compound & symmetry & theory & σ$_{abs}$/V for a small spherical nanoparticle in water at λ = 400–700 nm [μm²/μm³] & σ$_{abs}$/V for a small spherical nanoparticle in water at λ = 700–1350 nm [μm²/μm³] \\
\hline
BaZr$_{2}$S$_{4}$ & Cmcm & r2SCAN & 12 & 11 \\
Bi5Sb2O12 & C2/m & r2SCAN & 3.3 & 6.9 \\
Sc$_{2}$PtAg & Fm-3m & r2SCAN & 26 & 8.5 \\
MgTiTa & P4/nmm & r2SCAN & 15 & 3.6 \\
La$_{3}$Y$_{2}$Ag$_{3}$ & Immm & r2SCAN & 24 & 6.4 \\
BiNbNiSe$_{3}$ & P2$_{1}$/m & r2SCAN & 16 & 6.9 \\
La2CuZn2 & C2/m & r2SCAN & 21 & 4.4 \\
SrCa$_{4}$Mg$_{2}$ & Cmmm & r2SCAN & 65 & 4.3 \\
1H-CaAlSi & - & r2SCAN & 14 & 11 \\
Mg$_{4}$PdZn$_{3}$ & P4/mmm & r2SCAN & 11 & 1.5 \\
ScZr$_{2}$Ag & Pmma & r2SCAN & 16 & 4.8 \\
HfV$_{5}$Mo$_{6}$ & Immm & r2SCAN & 10 & 4.1 \\